When BaH₂TeO₂F₄ in Pmn2₁ is calculated with r2SCAN shifted to the HSE06 gap, the onset of direct absorption at 1 per μm is 6.45 eV, the theoretical onset above band gap is 0.07 eV, the onset of direct absorption at 10 per μm is 6.45 eV, the direct absorption at 589 nm is 0.00 per μm and the efficiency of an ideal solar cell 0.5 μm thick by direct absorption is 0.0 %.
We ran r2SCAN shifted to the HSE06 gap on TlPrMo₂O₈ in P4/nnc (remark: 4f levels left out) and found that its onset of direct absorption at 1 per μm is 4.71 eV, its theoretical onset above band gap is 0.08 eV, its onset of direct absorption at 10 per μm is 5.01 eV, its direct absorption at 589 nm is 0.00 per μm and its efficiency of an ideal solar cell 0.5 μm thick by direct absorption is 0.0 %.
We ran r2SCAN+U+rVV10 shifted to the HSE06 gap on Cs₆ZnCoO₅ in Cm and found that its onset of direct absorption at 1 per μm is 3.11 eV, its theoretical onset above band gap is 0.46 eV, its onset of direct absorption at 10 per μm is 4.01 eV, its direct absorption at 589 nm is 0.00 per μm and its efficiency of an ideal solar cell 0.5 μm thick by direct absorption is 3.3 %.
When C₄H₁₄N₂O₆P₂Zn₂ in P2₁/c is calculated with r2SCAN+rVV10 shifted to the HSE06 gap, the onset of direct absorption at 1 per μm is 7.35 eV, the theoretical onset above band gap is 0.28 eV, the onset of direct absorption at 10 per μm is 7.72 eV, the direct absorption at 589 nm is 0.00 per μm and the efficiency of an ideal solar cell 0.5 μm thick by direct absorption is 0.0 %.
When NaLiMgF4 in Imma is calculated with r2SCAN shifted to the HSE06 gap, the onset of direct absorption at 1 per μm is 8.93 eV, the theoretical onset above band gap is 0.12 eV, the onset of direct absorption at 10 per μm is 9.43 eV, the direct absorption at 589 nm is 0.00 per μm and the efficiency of an ideal solar cell 0.5 μm thick by direct absorption is 0.0 %.
When Sm₃AgSiS₇ in P6₃ is calculated with r2SCAN shifted to the HSE06 gap (remark: 4f levels left out), the onset of direct absorption at 1 per μm is 3.14 eV, the theoretical onset above band gap is 0.51 eV, the onset of direct absorption at 10 per μm is 3.75 eV, the direct absorption at 589 nm is 0.00 per μm and the efficiency of an ideal solar cell 0.5 μm thick by direct absorption is 3.5 %.
When Rb₄YbI₆ in R-3c is calculated with r2SCAN+rVV10 shifted to the HSE06 gap, the onset of direct absorption at 1 per μm is 3.65 eV, the theoretical onset above band gap is 0.51 eV, the onset of direct absorption at 10 per μm is 7.15 eV, the direct absorption at 589 nm is 0.00 per μm and the efficiency of an ideal solar cell 0.5 μm thick by direct absorption is 1.2 %.
We ran r2SCAN shifted to the HSE06 gap on BaGaO(BO3) in Pccn and found that its onset of direct absorption at 1 per μm is 6.17 eV, its theoretical onset above band gap is 0.41 eV, its onset of direct absorption at 10 per μm is 6.84 eV, its direct absorption at 589 nm is 0.00 per μm and its efficiency of an ideal solar cell 0.5 μm thick by direct absorption is 0.0 %.
We ran r2SCAN+U shifted to the HSE06 gap on InGaMo₂O₈ in P-3m1 and found that its onset of direct absorption at 1 per μm is 4.12 eV, its theoretical onset above band gap is 0.02 eV, its onset of direct absorption at 10 per μm is 4.19 eV, its direct absorption at 589 nm is 0.00 per μm and its efficiency of an ideal solar cell 0.5 μm thick by direct absorption is 0.0 %.
When CsNaSrCl₄ in P2₁/m is calculated with r2SCAN+rVV10 shifted to the HSE06 gap, the onset of direct absorption at 1 per μm is 6.22 eV, the theoretical onset above band gap is 0.10 eV, the onset of direct absorption at 10 per μm is 7.26 eV, the direct absorption at 589 nm is 0.00 per μm and the efficiency of an ideal solar cell 0.5 μm thick by direct absorption is 0.0 %.
When ScAlCr₂O₆ in R3 is calculated with r2SCAN+U shifted to the HSE06 gap, the onset of direct absorption at 1 per μm is 4.51 eV, the theoretical onset above band gap is 0.09 eV, the onset of direct absorption at 10 per μm is 4.72 eV, the direct absorption at 589 nm is 0.00 per μm and the efficiency of an ideal solar cell 0.5 μm thick by direct absorption is 0.0 %.
We ran r2SCAN shifted to the HSE06 gap on SrHfO₃ in R-3 and found that its onset of direct absorption at 1 per μm is 6.48 eV, its theoretical onset above band gap is 0.29 eV, its onset of direct absorption at 10 per μm is 6.94 eV, its direct absorption at 589 nm is 0.00 per μm and its efficiency of an ideal solar cell 0.5 μm thick by direct absorption is 0.0 %.
When NaPbCrF₆ in P-31c is calculated with r2SCAN+U shifted to the HSE06 gap, the onset of direct absorption at 1 per μm is 5.35 eV, the theoretical onset above band gap is 0.17 eV, the onset of direct absorption at 10 per μm is 6.89 eV, the direct absorption at 589 nm is 0.00 per μm and the efficiency of an ideal solar cell 0.5 μm thick by direct absorption is 0.0 %.
We ran r2SCAN shifted to the HSE06 gap on NH4RbBr2 in I41/amd and found that its onset of direct absorption at 1 per μm is 5.28 eV, its theoretical onset above band gap is 0.01 eV, its onset of direct absorption at 10 per μm is 5.98 eV, its direct absorption at 589 nm is 0.00 per μm and its efficiency of an ideal solar cell 0.5 μm thick by direct absorption is 0.0 %.
When KTb(CO₃)₂ in C2/c is calculated with r2SCAN shifted to the HSE06 gap (remark: 4f levels left out), the onset of direct absorption at 1 per μm is 7.10 eV, the theoretical onset above band gap is 0.89 eV, the onset of direct absorption at 10 per μm is 7.66 eV, the direct absorption at 589 nm is 0.00 per μm and the efficiency of an ideal solar cell 0.5 μm thick by direct absorption is 0.0 %.
We ran r2SCAN shifted to the HSE06 gap on BaCa₆O(AsO₄)₄ in R-3m and found that its onset of direct absorption at 1 per μm is 4.68 eV, its theoretical onset above band gap is 0.14 eV, its onset of direct absorption at 10 per μm is 6.02 eV, its direct absorption at 589 nm is 0.00 per μm and its efficiency of an ideal solar cell 0.5 μm thick by direct absorption is 0.0 %.